Relaxed structures from a DFT study of Nb on Mo's site next to P on S's site in MoS2 (P63/mmc); 2H polytype, at the measured lattice

They can include metastable forms, forms that only their symmetry keeps from distorting, and reference structures, such as a clean host or a free molecule. Many lattices were held, and may come from another functional. Learned potentials proposed many of the starting structures, and made any amorphous part.

A supercell with the defect (39 Mo, 1 Nb, 1 P and 79 S atoms), relaxed in r2SCAN:
120
Lattice="12.676 0 0 1.5845 -2.7444 -12.324 1.5845 13.7222 0" pbc="T T T"
S 6.36 -1.856 -10.785
S 3.116 -1.844 -10.784
S 9.497 -1.837 -10.781
S 12.643 -1.846 -10.779
S 7.9 0.917 -10.776
S 11.078 0.914 -10.781
S 14.257 0.925 -10.765
S 4.731 0.979 -10.784
S 3.149 3.69 -10.779
S 6.324 3.688 -10.783
S 9.489 3.66 -10.787
S 12.659 3.66 -10.785
S 4.736 6.427 -10.785
S 7.907 6.416 -10.785
S 11.074 6.397 -10.791
S 14.233 6.409 -10.79
S 3.125 9.146 -10.78
S 9.5 9.137 -10.781
S 12.651 9.141 -10.788
S 6.329 9.166 -10.767
Mo 1.545 -0.928 -9.215
Nb 4.744 -0.903 -9.212
Mo 7.926 -0.92 -9.226
Mo 11.071 -0.921 -9.231
Mo 9.491 1.831 -9.232
Mo 12.664 1.834 -9.23
Mo 3.148 1.876 -9.216
Mo 6.327 1.867 -9.226
Mo 4.737 4.604 -9.23
Mo 7.911 4.59 -9.232
Mo 11.074 4.574 -9.234
Mo 14.235 4.591 -9.231
Mo 3.137 7.321 -9.234
Mo 6.326 7.335 -9.23
Mo 9.499 7.311 -9.231
Mo 12.652 7.315 -9.233
Mo 7.932 10.046 -9.216
Mo 14.22 10.05 -9.224
Mo 4.708 10.057 -9.216
Mo 11.078 10.054 -9.228
S 1.572 0.923 -7.678
S 7.905 0.922 -7.683
S 11.076 0.915 -7.682
S 4.739 0.98 -7.661
S 3.147 3.703 -7.675
S 6.327 3.694 -7.679
S 9.49 3.662 -7.681
S 12.656 3.664 -7.679
S 4.733 6.428 -7.679
S 7.908 6.413 -7.678
S 11.075 6.394 -7.677
S 14.231 6.411 -7.677
S 3.125 9.136 -7.672
S 9.508 9.129 -7.672
S 12.646 9.134 -7.671
S 6.322 9.159 -7.676
S 7.949 11.873 -7.66
S 11.084 11.885 -7.677
S 14.219 11.881 -7.671
P 4.691 11.872 -7.646
S 1.605 -0.921 -4.652
S 4.767 10.067 -4.652
S 4.765 -0.919 -4.649
S 7.937 -0.916 -4.644
S 11.105 -0.916 -4.645
S 3.184 1.828 -4.644
S 6.353 1.828 -4.642
S 9.522 1.829 -4.641
S 12.691 1.828 -4.643
S 1.599 4.57 -4.64
S 4.769 4.57 -4.641
S 7.939 4.57 -4.639
S 11.106 4.571 -4.639
S 3.183 7.313 -4.643
S 6.353 7.313 -4.643
S 9.522 7.313 -4.641
S 12.689 7.313 -4.641
S 7.938 10.06 -4.646
S 11.105 10.06 -4.644
S 14.274 10.059 -4.647
Mo 1.599 0.91 -3.094
Mo 4.767 0.91 -3.092
Mo 7.936 0.912 -3.089
Mo 11.106 0.912 -3.09
Mo 3.183 3.655 -3.088
Mo 6.352 3.655 -3.087
Mo 9.521 3.656 -3.084
Mo 12.69 3.655 -3.087
Mo 1.598 6.4 -3.088
Mo 4.767 6.4 -3.089
Mo 7.936 6.4 -3.087
Mo 11.105 6.4 -3.085
Mo 3.183 9.146 -3.094
Mo 6.35 9.146 -3.095
Mo 9.519 9.145 -3.09
Mo 12.689 9.145 -3.091
Mo 4.767 11.89 -3.093
Mo 7.934 11.891 -3.094
Mo 11.105 11.89 -3.091
Mo 14.275 11.89 -3.096
S 3.181 1.823 -1.535
S 6.35 1.824 -1.533
S 9.521 1.824 -1.532
S 12.691 1.824 -1.535
S 1.599 4.57 -1.531
S 4.766 4.57 -1.532
S 7.935 4.57 -1.53
S 11.106 4.57 -1.529
S 3.183 7.317 -1.535
S 6.35 7.318 -1.536
S 9.519 7.316 -1.532
S 12.69 7.316 -1.532
S 1.599 10.061 -1.539
S 4.766 10.061 -1.538
S 7.932 10.06 -1.538
S 11.104 10.06 -1.536
S 3.182 12.803 -1.538
S 6.351 12.803 -1.536
S 9.519 12.803 -1.536
S 12.691 12.803 -1.537
